Calculated properties

formula & space group & case & theory & remark & result \\
\hline
CoLaO$_{3}$ & Pnma & (100) surface, 8.0-Å-thick slab & DFT-HSE06 & - & largest spin moment on one atom 1.897 μB \\
Ag2HgGeS3Te & Cm & Cl substituting for Te, 1 in 4 & r2SCAN+D3(BJ) & doubtful: it includes the strain energy of another functional's geometry & substitution energy -0.2 eV \\